Computed values

1. rhombohedral Ag3SI (R3): rSCAN me* 0.19 m_e
2. Al3GaN4 (P3m1), at 1.5 GPa: PBE me* 0.28 m_e
3. TiO2(B) (C2/m), +1.2% (010) biaxial strain: optB88-vdW me* 1.90 m_e; vs measured: unstrained TiO2 (anatase, I41/amd): electron mass 1 m_e (smallest effective mass, slightly oxygen-deficient)
4. tetragonal Tl3GeF7 (P4/mbm), -1.6% (001) biaxial strain: PBEsol me* 0.51 m_e
5. rhombohedral potassium tantalum oxide KTaO3 (R-3): GLLB-SC (remark: doubtful) me* 7.05 m_e; vs measured: KTaO3 (phase not stated): electron mass 0.8 m_e (n-type, slightly oxygen-deficient, from transport, transport measurements)
6. Sn2OF2 (C2/m): r2SCAN me* 0.78 m_e
7. In6Se5S, sheet: GLLB-SC me* 0.22 m_e
8. monoclinic CsLuC2O6 (C2/c), uniaxial [100] strain of -1%: PBE me* 1.01 m_e
9. rock-salt RbI (Fm-3m): LDA me* 0.30 m_e; vs measured: electron mass 0.72 m_e (polaron mass, low temperature, cyclotron resonance)
10. CdMnTe2 (Cm), +1.5% uniaxial strain along [100]: PBEsol (remark: doubtful) me* 1.12 m_e
11. WO3 (P1), -2.25% biaxial strain in the (001) plane: BLYP (remark: doubtful) me* 2.44 m_e; vs measured: unstrained WO3 (P21/c): electron mass 0.9 m_e (298 K, approximate value)
12. W3MoO12 (Pmmm): PBE (remark: doubtful) me* 0.23 m_e
13. Zn2SeS (P3m1): r2SCAN me* 0.16 m_e
14. GeSiN2O (Cc), -1.5% biaxial strain in the (010) plane: PBEsol me* 0.43 m_e
15. rhombohedral lithium tantalum oxide Li7TaO6 (R3), +4.5% [0001] uniaxial strain, lateral dimensions fixed: LDA me* 2.09 m_e
16. trigonal Al2CS (P3m1): rSCAN me* 0.39 m_e
17. CaPbTe2 (P4/mmm): GLLB-SC me* 0.16 m_e
18. trigonal HfSiC2 (P3m1), +2% [0001] uniaxial strain, lateral dimensions fixed: PBEsol me* 0.37 m_e
19. monoclinic Zn2As2O7 (C2/m), uniaxial [010] strain of +2%: r2SCAN me* 0.30 m_e
20. orthorhombic GaAlPSb (Pmm2): PBEsol (remark: doubtful: the gap is so narrow that the bands may be inverted) me* 0.15 m_e
21. tetragonal SiGe (I-4m2), -0.8% (001) biaxial strain: PBEsol me* 0.26 m_e
22. monoclinic zirconium chloride ZrCl4 (P2/c): PBE (remark: doubtful) me* 3.85 m_e
23. rhombohedral indium aluminum oxide InAlO3 (R32): TPSS me* 0.25 m_e
24. pyrochlore Y2Hf2O7 (Fd-3m), uniaxial [110] strain of -0.5%: PBE (remark: doubtful: the differences between the cells may be largely numerical noise or rounding) me* 0.64 m_e